Calculated properties

crystal	symmetry	case	method	result
Al5Pt3	Cmmm	in the Pt3Cu5 lattice	r2SCAN meta-GGA	mean nearest-neighbour (NN) spacing 2.575 Å; avg. NN distance at the Al site (12 neighbors) 2.643 Å
AlGa7S8	P3m1	(0001) plane strained biaxially by +2%, remaining dimensions unchanged	HSE06+D3	mean nearest-neighbour (NN) spacing 2.346 Å; smallest first-neighbour distance of aluminum 2.329 Å; maximum first-shell bond length around aluminum 2.506 Å
Ta7Cu6	R-3m	+1.5% biaxial strain in the (0001) plane, other dimensions held	r2SCAN meta-GGA	mean nearest-neighbour (NN) spacing 2.596 Å; smallest first-neighbour distance of copper 2.474 Å; maximum first-shell bond length around copper 3.046 Å
indium monoselenide	-	two-dimensional crystal, uniaxially strained by -0.8% along a shortest lattice vector	r2SCAN meta-GGA	mean nearest-neighbour (NN) spacing 2.647 Å; out-of-plane distance between the outermost atoms 5.340 Å; smallest first-neighbour distance of indium 2.647 Å; maximum first-shell bond length around indium 2.797 Å; transverse in-plane strain ε_trans 0.230 %
C4H4TlI3N2	P-1	uniaxial strain ∥ [010]: +1.5%, transverse dimensions constant	r²SCAN+D3(BJ)	mean nearest-neighbour (NN) spacing 1.572 Å; smallest first-neighbour distance of nitrogen 1.330 Å; maximum first-shell bond length around nitrogen 1.334 Å
HgPd2Sc3	P4/mmm	in the Sc3Cu2Hg lattice	r2SCAN meta-GGA	mean nearest-neighbour (NN) spacing 2.851 Å; avg. NN distance at the Pd site (8 neighbors) 2.829 Å
Al4FeTi3	P4/mmm	in the Mn3FeAl4 lattice	DFT (PBEsol)	mean nearest-neighbour (NN) spacing 2.486 Å; avg. NN distance at the Ti site (14 neighbors) 2.723 Å
HfZr4SiN2	P-6m2	(0001) plane strained biaxially by +2.4%, remaining dimensions unchanged	r2SCAN meta-GGA	mean nearest-neighbour (NN) spacing 2.493 Å; smallest first-neighbour distance of nitrogen 2.304 Å; maximum first-shell bond length around nitrogen 2.313 Å